{"formula": "orthorhombic PdGe", "case": "(011) surface plane", "xc": "r2SCAN+rVV10", "γ_surf [J/m²]": 1.3}
{"formula": "TiTe5", "sg": "Cmcm", "xc": "vdW-DF-cx", "ρ_calc [g/cm3]": 6.19, "energy relative to competing phases [meV atom⁻¹]": 8, "N(E_F) [per eV per atom]": 0.23}